Computed values

r²SCAN+rVV10 run on BPSG dielectric containing three boron and two phosphorus atoms per 14 silicon atoms (represented by Si₂₈B₆P₄O₇₅), reaction P-O + H2O → P-OH + H-O of one molecule with one P-O bond, at one 1.56 Å bond picked as typical, with the attacked P bonded to 4 O, and the leaving O to 1 P and 1 Si at an angle of 151° to the bond, with the molecule beside it, before it reacts (remark: the glass is a bond-switching model; other bonds change too) finished: interatomic distance from the attacked P center to the leaving-group O = 1.54 Å, distance between the attacked P and the O of the molecule = 3.72 Å, distance between the O of the molecule and the transferred H = 1.00 Å, distance between the leaving O and the transferred H = 4.01 Å
r²SCAN+rVV10 run on Si₃₂P₄O₇₄ model of phosphosilicate glass with one phosphorus atom per eight silicon atoms, reaction P-O + H2O → P-OH + H-O of one molecule with one P-O bond, at one 1.59 Å bond picked as typical, with the attacked P bonded to 4 O, and the leaving O to 2 P at an angle of 133° to the bond, in the product (remark: the glass is a bond-switching model) finished: interatomic distance from the attacked P center to the leaving-group O = 3.17 Å, distance between the attacked P and the O of the molecule = 1.56 Å, distance between the O of the molecule and the transferred H = 2.59 Å, distance between the leaving O and the transferred H = 0.98 Å